Simulation summary

[r2SCAN] Mn2Pd8As in P4/mmm: magnetic moment = 0.00 μB/atom
[r2SCAN] BaCu6Sn2 in P4/mmm: nearest neighbours (Cu–Cu) = 2.50 Å, nearest neighbours (Cu–Sn) = 2.62 Å, nearest neighbours (Ba–Sn) = 3.51 Å